Computed values

| Crystal | Case | Method | Remark | ΔE<sub>rxn</sub> (species adsorbed separately) [eV] |
|---|---|---|---|---|
| bond-breaking step N<sub>2</sub>H<sub>4</sub>* → NH<sub>2</sub>NH* + hydrogen adatom on ruthenium (0001) with a preadsorbed NH density of 9.8 nm⁻² | lateral cell area: 1.02 nm² | optB88-vdW//rev-vdW-DF2 | not checked against measurements; the layer rearranges into a higher form than its reference, and a lower one may exist | 0.52 |
| the reaction MoOI2* → MoI2* + O* on Mo(111) | - | rev-vdW-DF2 | this method puts whole depositions too far uphill; a bond is so stretched that an adsorbate may be little more than its pieces | 0.08 |